Simulation summary

clean Mo(110) compared with amorphous SiO2 with an OH density of 4.1 nm⁻², initial uptake of tricarbonyl(cycloheptatriene)molybdenum after the inhibitor 3-hexyne (100 Pa; a layer with a one-molecule gap in each cell wherever it stays), partial pressure of the precursor: 10 Pa | transition-state theory on r2SCAN+rVV10 (no better than guessing on published processes) (remark: this method missed its lab check on sticking probabilities; first steps on ideal surfaces, not a film's selectivity; one patch of a glass that a learned potential made; the slab has a lower form; this approach missed its lab check on selectivity; uptake on Mo(110) is rough; uptake on SiO2 may be too low) | log10 of the uptake selectivity for Mo(110) over SiO2 (ratio of rates) at 150 °C 6.4